Q: What does r²SCAN give for C (Fd-3m) (in biaxial tension in (110), equal strains in the plane, free along its normal)?
A: The interatomic distance of the C-C neighbours stretched most by the load at 0% biaxial strain is 1.541 Å, the interatomic distance of the C-C neighbours stretched most by the load at 0.8% biaxial strain is 1.553 Å, the interatomic distance of the C-C neighbours stretched most by the load at 2% biaxial strain is 1.572 Å, the interatomic distance of the C-C neighbours stretched most by the load at 4% biaxial strain is 1.604 Å, the interatomic distance of the C-C neighbours stretched most by the load at 6% biaxial strain is 1.638 Å and the interatomic distance of the C-C neighbours stretched most by the load at 8% biaxial strain is 1.673 Å.